{"compound": "gas-phase ion-pair formation e⁻ + C6H5Cl → C6H4Cl⁺ (SMILES Clc1[c]cccc1) + H⁻ + e⁻", "system": "parent molecule: chlorobenzene", "method": "CCSD(T)//ωB97X-D3(BJ)", "remark": "not checked against measurements", "thermochemical threshold Eth(0 K) [eV]": 12.84}
{"compound": "gas-phase dissociative ionization e⁻ + ZnCl(OPh) → Zn(OPh)⁺ + Cl + 2 e⁻", "method": "ωB97M-V//ωB97X-D3(BJ)", "remark": "not checked against measurements; a ground state's spin is unsure", "thermochemical threshold Eth(0 K) [eV]": 11.97}
{"compound": "gas-phase dissociative ionization e⁻ + HfF2(NMe2)2 → HfF2(NMe2) + NMe2⁺ + 2 e⁻", "method": "r2SCAN-D4//ωB97X-D3(BJ)", "remark": "not checked against measurements; a ground state's spin is unsure; the ion is taken intact, though it has a lower isomer", "thermochemical threshold Eth(0 K) [eV]": 12.39}
{"compound": "the gas-phase dissociative electron attachment e⁻ + Nb(O)H2 → NbH2⁻ + O", "method": "B2GP-PLYP-D3(BJ)//ωB97X-D3(BJ)", "remark": "not checked against measurements", "thermochemical threshold Eth(0 K) [eV]": 7.13}
{"compound": "the gas-phase ion-pair formation e⁻ + CH2CHO → HCO⁺ + CH2⁻ + e⁻", "system": "parent molecule: vinoxy radical", "method": "PBE0-D3(BJ)//ωB97X-D3(BJ)", "remark": "not checked against measurements", "thermochemical threshold Eth(0 K) [eV]": 12.15}
{"compound": "dissociative attachment process e + SiCl(NH2)3 → Cl + Si(NH2)3⁻ in the gas phase", "method": "ωB97M-V//ωB97X-D3(BJ)", "remark": "not checked against measurements", "thermochemical threshold Eth(0 K) [eV]": 4.39}
{"compound": "gas-phase dissociative electron attachment e⁻ + GaMe2(CF3) → GaMe(CF3)⁻ + CH3", "method": "ωB97M-V//ωB97X-D3(BJ)", "remark": "not checked against measurements", "thermochemical threshold Eth(0 K) [eV]": 1.37}
{"compound": "gas-phase dissociative electron attachment e⁻ + BMe2F → BMe2 + F⁻", "method": "PBE0-D3(BJ)//ωB97X-D3(BJ)", "remark": "not checked against measurements", "thermochemical threshold Eth(0 K) [eV]": 3.89}
{"compound": "gas-phase dissociative ionization e⁻ + iPr → CMe2 + H⁺ + 2 e⁻", "system": "parent molecule: isopropyl radical", "method": "CCSD(T)//ωB97X-D3(BJ)", "remark": "not checked against measurements; a ground state's spin is unsure", "thermochemical threshold Eth(0 K) [eV]": 17.98}
{"compound": "gas-phase electron-impact dissociative ionization ScS + e⁻ → S⁺ + Sc + 2e⁻", "method": "PBE0-D3(BJ)//ωB97X-D3(BJ)", "remark": "not checked against measurements", "thermochemical threshold Eth(0 K) [eV]": 15.39}
{"compound": "the gas-phase dissociative ionization e⁻ + Si(OH)3(OEt) → Si(OH)2(OEt)⁺ + OH + 2 e⁻", "method": "r2SCAN-D4//ωB97X-D3(BJ)", "remark": "not checked against measurements", "thermochemical threshold Eth(0 K) [eV]": 12.10}
{"compound": "the gas-phase ion-pair formation e⁻ + Si2Me6 → SiMe3⁺ + SiMe3⁻ + e⁻", "method": "r2SCAN-D4//ωB97X-D3(BJ)", "remark": "not checked against measurements", "thermochemical threshold Eth(0 K) [eV]": 8.74}